Computed values

CCSD(T)//ωB97X-D3(BJ) predicts that dissociative electron attachment to gas-phase H2O yielding H⁻ and OH (remark: not checked against measurements) has a thermodynamic energy threshold E_thr at 0 K of 4.32 eV. DFT (r2SCAN) gives an O atom (bonded to 2 In and 1 Ga at 1.85 to 2.17 Å) in non-crystalline In–Ga–Zn oxide with [In]:[Ga]:[Zn] = 1:4:1 (quenched structure 1, no defects) (remark: such values missed their lab check; a learned potential made the glass) an oxygen-17 quadrupolar coupling C_Q of 5.91 MHz and a quadrupolar asymmetry parameter η_Q of 0.49. ωB97X-D3(BJ) gives the reactant complex for gas-phase abstraction from TaF5 by atomic hydrogen to give TaF4 and HF (spin-1/2 state) an interatomic distance R(Ta-F) for the bond cleaved during the reaction of 1.85 angstrom, a Mayer bond order for the tantalum–fluorine bond that undergoes cleavage in the reaction of 1.07, a d(H–F) for the bond formed by the reaction of 3.46 angstrom and a MBO of the H–F bond that forms in the reaction of 0.00. DD-RSH-CAM predicts that Cl_i in h-BN (P63/mmc) (remark: a lower state may be missing; this method missed its lab check) has a highest stable charge state of 1 e and a lower limit of the stable charge states of -1 e. r2SCAN with half a core hole gives an O atom (neighbours Zn at 1.92 Å (which has 4 O), Zn at 2.03 Å (4 O), In at 2.09 Å (6 O), In at 2.28 Å (6 O); 1.77 Å from the defect) at an O vacancy (charge +2; the missing O was bonded to 1 In, 1 Ga and 2 Zn; nearest metals Zn at 1.6 Å, In at 2.3 Å, Zn at 2.3 Å, Ga at 2.7 Å and In at 3.4 Å) in amorphous InGaZnO4 (cooled at 270 K/ps) (remark: such values missed their lab check; a learned potential made the glass) an E_onset(with defect) − E_onset(without defect) for the same atom's O K-edge absorption of 0.54 eV and an E_centroid(with defect) − E_centroid(without defect) for the same atom's O K-edge absorption of 0.04 eV. r2SCAN + SOC + Boltzmann transport with a constant relaxation time predicts that Mo5Ge3 (I4/mcm) (r2SCAN structure) (remark: the same calculation in r2SCAN missed its lab check on Hall coefficients for a constant mean free path) has an ordinary R_H at 295 K (H ∥ a, low-field limit, negative if electron-like) of -3.66 ×10⁻¹⁰ m³/C, an ordinary Hall coefficient R_0 in the low-field limit (T = 295 K, H ∥ c, negative for electrons) of 2.89 ×10⁻¹⁰ m³/C and a direction-averaged ordinary low-field Hall coefficient R_H at 295 K (negative for electrons) of -1.48 ×10⁻¹⁰ m³/C. RPBE//rev-vdW-DF2 predicts that a single Mo adatom on Mo(110) with B preadsorbed at 23.2 × 10¹⁴ atoms/cm² (slab area 1.12 × 10⁻¹⁴ cm² per cell) (remark: the same calculation in rev-vdW-DF2 missed its lab check on clean surfaces) has a formation energy referenced to solid Mo of -0.83 eV and an adsorption energy difference from the bare surface (positive if weaker) of -1.83 eV. r2SCAN with HSE06 band edges gives B_Ti in tetragonal BaTiO3 (P4mm) (using elemental reference phases for the atomic chemical potentials) (remark: the perfect host is probably unstable at 0 K; not checked against measurements) a defect formation energy with E_F halfway between the VBM and CBM of 4.63 eV and a defect charge state q (E_F at midgap) of -1 e. hybrid DFT (HSE06) gives thiospinel CuRh2S4 (r2SCAN lattice parameters and atomic positions) a product of bulk resistivity and electron mean free path, ρ₀λ, for constant mean free path of 24.3 ×10⁻¹⁶ Ω m². transition-state theory on optB88-vdW//r2SCAN+rVV10 predicts that the reaction O-H* + MoCl5 → O-MoCl4* + HCl at a full inhibitor layer of ethanol (bound by EtOH + OH* → C2H5O* + H2O; 5.9 per nm²), less one molecule per cell, on amorphous HfO2 surface bearing 6.7 OH groups per nm² (at a gas pressure of 10 Pa, in a 1.19 nm² simulation cell) (remark: not checked against measurements; from a constrained structure, not a true saddle; its electronic state is in doubt; one patch of a glass that a learned potential made; with estimated vibrations) has an Arrhenius activation energy at 400 °C, relative to the adsorbed state of 0.38 eV and a lg(k/s⁻¹) for the reaction starting from the adsorbed state, 400 °C of 7.8. r2SCAN+rVV10 gives the band of the bend of GeH bonded to three Ge (8 modes per cell) on Ge(100)-(2×1), with one OH and one H on each dimer, and every OH on the same side of the row (1.3 nm² cell) a harmonic vibrational frequency (intensity-weighted average) of 549 cm^-1 and a harmonic frequency with H replaced by D of 392 cm^-1. DFT (r2SCAN) gives an O atom (bonded to 2 In and 1 Ga; 1.94 Å from the defect) at interstitial H (charge -1; as a hydroxyl; nearest metals In at 2.7 Å, In at 2.7 Å, In at 2.9 Å, In at 3.0 Å and Ga at 3.0 Å) in non-crystalline In–Ga–Zn oxide with [In]:[Ga]:[Zn] = 3:1:1 (remark: not checked against measurements; a learned potential made the glass; metals trap two of the electrons, and in HSE06 such forms are almost never as stable as charge +1; without the cell's charged background, about 0.2 eV higher per unit of positive charge; with the core hole its sign may differ) an initial-state chemical shift of the O 1s binding energy from its mean in the defect-free film of -0.14 eV and an initial-state ΔBE(O 1s) vs. the same atom without the defect of 0.32 eV. transition-state theory on r2SCAN+rVV10 gives bis(cyclopentadienyl)dimethylhafnium adsorbed on a full inhibitor layer of (dimethylamino)trimethylsilane (bound by SiMe3(NMe2) + H* → SiC3H9* + C2H7N; 2.8 per nm²), less one molecule per cell, on amorphous SiO2 surface bearing 4.1 OH groups per nm² (1.45 nm² of surface per supercell) (remark: not checked against measurements; one patch of a glass that a learned potential made; the slab has a lower form; with estimated vibrations) an Arrhenius activation energy of molecular desorption at 250 °C of 0.66 eV, a log10 of the attempt frequency for molecular desorption in s⁻¹ at 250 °C of 17.8, a log10(k_des/s⁻¹) for molecular desorption at 150 °C of 9.9, a log10(k_des/s⁻¹) for molecular desorption at 250 °C of 11.4 and a log10(k_des/s⁻¹) for molecular desorption at 350 °C of 12.4. r2SCAN + SOC gives YPd2Si2 (I4/mmm) (remark: not checked against measurements) a ρλ along the a axis at constant λ of 15.0 ×10⁻¹⁶ Ω m², a (ρ₀λ)_c, constant mean free path of 7.64 ×10⁻¹⁶ Ω m² and a ρλ averaged over directions at constant λ of 11.3 ×10⁻¹⁶ Ω m². hybrid DFT (HSE06) predicts that wurtzite AlN with 25% Er on the cation sublattice (unstressed, disorder represented by a single Al36Er12N48 quasirandom cell) (remark: not checked against measurements) has a lattice parameter a of 3.280 angstrom and a unit-cell edge c of 5.109 angstrom. PW6B95-D3(BJ)//ωB97X-D3(BJ) gives the gas-phase abstraction Ir(MeCp)(chd) + CH3 → Ir(cyclo[CH2CHCHCHCHCH])(MeCp) + CH4 (chd: 1,3-cyclohexadiene) (remark: the same calculation in ωB97M-V missed its lab check on transition metals' reaction enthalpies) a ΔH_rxn at 298 K of -73.3 kJ mol⁻¹. LAK on r2SCAN geometries gives a Ga atom (bonded to 5 O at 1.89 to 2.09 Å) in amorphous Ga-Zn-O with Ga:Zn = 5:1 (quenched structure 2, no defects) (remark: such values missed their lab check; a learned potential made the glass) a ⁷¹Ga quadrupole coupling C_Q (eQV_zz/h) of -18.9 MHz. DD-PBE0 on HSE06 geometries gives the H_i-V_Si complex in zinc-blende Si0.5Ge0.5 (an ordered alloy, charge -1, spin 1, about C3v symmetry, nucleus: Si with 4 Ge at 2.40 Å, 2.4 Å from the atom with the most spin, mean of 3 alike) a Voronoi atomic spin population ρ of 0.028 electrons. HSE06-D3(BJ)//r2SCAN+rVV10 gives the reaction Mo(cht)(CO)2* + H2 → Mo(cht)(CO)2(H2) (which leaves the surface) on amorphous Al2O3 with 7.2 OH per nm², carrying the product of Mo(cht)(CO)3 → Mo(cht)(CO)2* + CO (1.11 nm² of surface per supercell) (remark: not checked against measurements; one patch of a glass that a learned potential made; the slab has a lower form) an activation energy E_a referenced to the adsorbed state of 0.86 eV, a transition-state energy relative to the separated reactants of 0.70 eV, a reaction energy with the products still adsorbed, referenced to the separated reactants of 0.28 eV, an overall reaction energy, separated reactants to separated products of 1.36 eV and a desorption energy of the gaseous by-product of 1.08 eV. r2SCAN+rVV10 gives the reaction Ru(dmbd)(CO)3 → Ru(dmbd)(CO)2* + CO* (Ru(dmbd)(CO)3 = tricarbonyl(2,3-dimethylbutadiene)ruthenium) on bare TiN(100) (1.16 nm² cell) (remark: this method missed its lab check on barriers) an activation energy E_a referenced to the adsorbed state of 0.80 eV and a transition-state energy relative to the separated reactants of -0.99 eV. RPBE//rev-vdW-DF2 predicts that SiH-covered Rh(111) (slab area 1.01 × 10⁻¹⁴ cm² per cell) has an E_form per adsorbate (mean, 1.0 nm⁻², reference states SiH4(g), H2(g)) of -1.40 eV, an E_form per adsorbate (mean, 4.0 nm⁻², reference states SiH4(g), H2(g)) of -1.43 eV, an E_form per adsorbate (mean, 6.0 nm⁻², reference states SiH4(g), H2(g)) of -1.42 eV, an E_form per adsorbate (mean, 7.9 nm⁻², reference states SiH4(g), H2(g)) of -1.37 eV, an E_form per adsorbate (mean, 9.9 nm⁻², reference states SiH4(g), H2(g)) of -1.24 eV and an E_form per adsorbate (mean, 12.9 nm⁻², reference states SiH4(g), H2(g)) of -0.92 eV. RPBE at r2SCAN's lattice gives N_i in bixbyite In2O3 (Ia-3) (charge +2, C1 symmetry, local vibrational mode: the highest of 3) (remark: its lab check passed, but had no case like this) a harmonic vibrational frequency of 1104 cm^-1. PBE0-D3(BJ)//ωB97X-D3(BJ) predicts that the gas-phase dissociative electron attachment e⁻ + GaH3(NCMe) → GaH2(NCMe) + H⁻ (NCMe: acetonitrile) (remark: not checked against measurements) has a thermodynamic energy threshold E_thr at 0 K of 2.75 eV. scalar-relativistic r2SCAN gives an isolated pair of neutral Cu and Ta atoms (lowest electronic state found, head-on collision, by centre-of-mass energy) (remark: not checked against measurements) a distance of closest approach at 300 eV of 0.856 angstrom, a distance of closest approach at 1000 eV of 0.648 angstrom and a distance of closest approach at 3000 eV of 0.4736 angstrom. DFT (r2SCAN) predicts that an O atom (bonded to 3 Ga; 2.22 Å from the defect) at an O vacancy (charge +2; the missing O was bonded to 4 Ga; nearest metals Ga at 2.1 Å, Ga at 2.1 Å, Ga at 2.1 Å, Ga at 2.2 Å and Ga at 3.3 Å) in amorphous In-Ga-O with In:Ga = 1:2 (remark: such values missed their lab check; a learned potential made the glass) has an oxygen-17 quadrupolar coupling C_Q of 5.65 MHz and a quadrupolar asymmetry parameter η_Q of 0.40. r2SCAN + SOC + Boltzmann transport with a constant mean free path predicts that LaRu3B2 (P6/mmm) (r2SCAN structure) (remark: the same calculation in r2SCAN missed its lab check) has a Hall carrier concentration n_H at 295 K (from the magnitude of the mean R_H) of 8.35 ×10²² cm⁻³ and a Hall mobility μ_H at 295 K per nanometer of mean free path of 0.680 cm²/(V s). rev-vdW-DF2 predicts that the bond-breaking step that turns adsorbed CHCHCH into adsorbed CHCHC plus hydrogen adatom on Hf/N-terminated HfN(100) (remark: not checked against measurements; the program warned about an electronic state) has a reaction energy relative to isolated adsorbed species, without coadsorbate interactions of 0.66 eV. r2SCAN+rVV10 gives (bis(trimethylsilyl)amido)diethylindium adsorbed on bare Cu(111) (coverage 0.67 × 10¹⁴ cm⁻², molecular state) (remark: this method missed its lab check) a ΔE_ads (negative means binding) of -1.77 eV. DFT (r2SCAN) gives amorphous In-Ti-O (In:Ti = 5:1) (remark: a learned potential made the glass; not checked against measurements) a share of linked metal-oxygen polyhedra that share a corner of 68 %, a share of linked metal-oxygen polyhedra that share an edge of 31 % and a share of linked metal-oxygen polyhedra that share a face of 1 %. DLPNO-CCSD(T)/CBS//B3LYP-D4 plus ωB97M-V/SMD solvation predicts that aqueous-phase Si–O bond scission in the SiO2 cluster model Si(OH)F2-OSiH3 by HO2⁻ without O–O cleavage in the anion (associative attack at 1 molar etchant, with 3 more water molecules included explicitly) (remark: this method missed its lab check; the change with temperature is unreliable) has a lg(k/s⁻¹) per bond from Eyring theory at 80 °C and c(etchant) = 1 mol/L of -1.3. r2SCAN on r2SCAN+rVV10 geometries gives a missing Pb atom at the 180° domain boundary on (100) in tetragonal PbTiO3 (film lattice parameters a and b pinned to SrTiO3, defect charge -2, on site (0, 0, 0) of the non-polar prototype cell, one defect in every 65 Å² of wall plane) (remark: not checked against measurements; uncorrected for its images' field, which can attract the wall) a defect-to-DW binding energy (positive means attraction) of 0.195 eV and an absolute value of the defect energy difference between the two domains of 0.000 eV. hybrid DFT (HSE06) predicts that zinc on the hafnium site near the interface of a-HfO2 on a-InGaZn4O7 (z = 1.0 Å into a-HfO2 (z = 0 at interface 1), bonding neighbors: 5 O) (remark: one site in one model; shallow levels aren't counted) has a stable charge state at the VBM of amorphous InGaZn4O7 of 2 e and a stable charge q with the Fermi energy at the amorphous InGaZn4O7 conduction-band edge of -2 e.